vacant O site near the interface of (001)-oriented monoclinic HfO<sub>2</sub> on amorphous SiO<sub>2</sub>, layer: amorphous SiO<sub>2</sub>, distance from interface 1: 4.8 Å, bonded atoms: 2 Si by r2SCAN meta-GGA (remark: one site in one model; a metastable level in HSE06; the same calculation in HSE06 missed its lab check) -> thermodynamic transition level ε(+2/+1) referenced to the valence band maximum of monoclinic HfO<sub>2</sub> 0.95 eV, thermodynamic transition level ε(+1/0) referenced to the valence band maximum of monoclinic HfO<sub>2</sub> 0.51 eV